[r2SCAN+rVV10 shifted to the HSE06 gap] Cs3SrMg2Cl9 (space group No. 164): refractive index at long wavelengths = 1.69, electronic permittivity = 2.87, refractive index at 589 nm = 1.71, birefringence at long wavelengths = 0.001, birefringence at 589 nm = 0.001, Abbe number = 49
[r2SCAN+rVV10] RbTlTcBr6 (space group C2/c): electron density of states mass = 11 m_e, effective density of conduction states at 300 K = 8.7e+20 per cm³, distance to the next conduction band of its spin = 0.00 eV, hole mass = 11 m_e, hole density of states mass = 8.3 m_e, effective density of valence states at 300 K = 6e+20 per cm³